First-principles data

According to r2SCAN, Si substituting for Ni at the coincidence interface of Si-terminated NiSi2(111) with Ta-terminated WC-type TaN(0001) (one antisite atom per 0.88 nm², matched at 7:12 surface cells, rotated by 10.9°, TaN strained by -1% and -1%) (remark: this method missed its lab check; an idealized interface, with no sites tried inside the TaN; the host has moments that may be an artifact; the conductor would break within itself first) has a change in work of separation per antisite atom from the Rice–Wang model, antisite on the TaN fracture surface, negative for embrittlement of -0.17 eV and a change in work of separation normalized by interface area, antisite atom on the TaN fracture surface of -0.03 J/m2. According to RPBE, Si substituting for Mo at the coincidence interface of tetragonal MoSi2(110) with Ru(0001) (one antisite atom per 1.24 nm², matched at 7:19 surface cells, rotated by 4.2°, Ru strained by 1.6% and 1.3%) (remark: the same calculation in r2SCAN missed its lab check; an idealized interface, with no sites tried inside the Ru; a lower structure may exist; a lower, rearranged form isn't counted; the conductor would break within itself first) has a change in work of separation per antisite atom from the Rice–Wang model, antisite on the MoSi₂ fracture surface, negative for embrittlement of -0.81 eV. According to PBEsol, Al substituting for Ru at the Σ5 (310)[001] symmetric tilt grain boundary in RuAl with the CsCl structure (a single antisite in a boundary cell of area 0.84 nm²) (remark: not checked against measurements) has a Rice-Wang change in work of separation per antisite atom, with the antisite atom at its most stable site on either fracture surface (negative = embrittling) of -1.12 eV. According to PBEsol, Si substituting for Co at the coincidence interface of Si-terminated CoSi2(111) with N-terminated WC-type TaN(0001) (one antisite atom per 0.86 nm², matched at 7:12 surface cells, rotated by 10.9°, TaN strained by -2.2% and -2.2%) (remark: the same calculation in r2SCAN missed its lab check; an idealized interface, with no sites tried inside the TaN; a lower structure may exist; the clean interface may be only metastable; the conductor would break within itself first; the fracture surfaces are metastable) has a change in work of separation per antisite atom from the Rice–Wang model, antisite on the TaN fracture surface, negative for embrittlement of -1.16 eV.